Computed values

compound  space group  case  functional  result
ScHgZnAl  F-43m  on the lattice of ScAgZnAl  rSCAN  density of states within about 0.2 eV of the Fermi level 0.264 states/eV per atom; mean Fermi velocity 5.041 10⁵ m/s
PtTe5  Cmmm, No. 65  -  r²SCAN  density of states within about 0.2 eV of the Fermi level 0.277 states/eV per atom
AuAg4  I4/m  at 10 GPa  LDA  density of states within about 0.2 eV of the Fermi level 0.251 states/eV per atom
Ge2LaMgPt  I-4m2, No. 119  -  optB88-vdW  density of states within about 0.2 eV of the Fermi level 0.267 states/eV per atom